At the PET-OMAD-S (machine-learned potential) level, RhAsS in P2_13 shows an incompressibility of 150 GPa.
At the LDA level, TiAuAl in F-43m shows an incompressibility of 140 GPa.
At the GGA-PBEsol level, Li4BaSr3P4 in C2/m shows an incompressibility of 46 GPa.
According to PET-OMat-S (machine-learned potential), HfTi3Ir4 in Imm2 has an incompressibility of 206 GPa.